Calculated properties

Formula  Space group  Theory  Result
TaRu2Pd  P4/mmm  r2SCAN  calculated band-gap energy (incl. SOC) 0.00 eV
FePdPt₂  No. 160  r2SCAN  volume per atom 14.6 Å3/atom
ScHf₂Ni₉  No. 123  r2SCAN  saturation magnetization 0.014 T; spin polarisation P(EF) -41 %
Y₂Ir₇B₃  No. 191  r2SCAN  plasma energy 2.87 eV; RMS Fermi velocity 3.12 ×10⁵ m/s; electrical resistivity times electron MFP 19.9 ×10⁻¹⁶ Ω m²; lowest free-carrier plasma energy 2.83 eV; ħω_p (max) 2.93 eV; figure of merit ρλ along the optimal transport axis 17.9 ×10⁻¹⁶ Ω m²
CaGeSi  No. 166  r2SCAN  formation energy per atom -0.49 eV atom⁻¹
Y2PtAl  P21/m  r2SCAN  (ρλ)_max (worst transport axis) 34.3 ×10⁻¹⁶ Ω m²
C₁₂H₇F₄I₂NO  No. 2  r²SCAN+rVV10  ⟨q_Bader⟩(C) 0.25 e; ⟨q_Bader⟩(H) 0.09 e; ⟨q_Bader⟩(O) -0.66 e; ⟨q_Bader⟩(N) -0.74 e; ⟨q_Bader⟩(I) 0.26 e; ⟨q_Bader⟩(F) -0.68 e
Zr₂PdPtAl₂  No. 187  r2SCAN  ⟨q_Bader⟩(Zr) 1.34 e; ⟨q_Bader⟩(Pd) -2.10 e; ⟨q_Bader⟩(Pt) -2.91 e; ⟨q_Bader⟩(Al) 1.16 e